Computed values

Compound & Symmetry & Case & Theory & Computed direct gap Eg,dir [eV] & observed \\
\hline
K4PbCTe & R3m & - & HSEsol & 1.892 & - \\
Al₅AgS₈ & F-43m & at 6 GPa & HSE06 hybrid DFT & 2.519 & - \\
Zr₂SrBaO₆ & Imm2 & at 16 GPa & HSE06@PBE & 5.636 & - \\
AlB₃As₄ & P-43m & on the lattice of AlB3P4 & r2SCAN meta-GGA & 1.061 & - \\
Hf2TiSiO8 & I-4m2 & - & mBJ & 4.958 & - \\
Al₈P₃As₅ & P2 & on the lattice of Ga8P3As5 & DFT (PBEsol) & 1.304 & - \\
CdSO₄ & Cmcm & - & HSE06 hybrid DFT & 5.426 & - \\
rock-salt GaN & - & - & DFT (PBE) & 2.390 & GaN (2H, P63mc): band gap 3.4 eV \\